Calculated properties

adsorbate-free W (110) facet, surface W atom (bonded to 10 W, and to O of the adsorbate; level with the adsorbate-free surface's top heavy atom; one of 2 alike) beside reacted acetic acid (split into C2H4O (on W) and O (on W)), θ = 0.88 nm⁻² | r²SCAN ΔSCF on r²SCAN+rVV10 geometries (remark: its lab check passed, but had no case like this; other products may be lower) | core-level W 4f7/2 binding energy (from the Fermi level, calibrated to one measured line) 31.31 eV | core-level W 4f7/2 binding-energy shift (relative to the substrate's own line) -0.08 eV | initial-state part of the W 4f7/2 shift (relative to the substrate's own line) 0.04 eV | final-state (screening) part of the W 4f7/2 shift (relative to the substrate's own line) -0.12 eV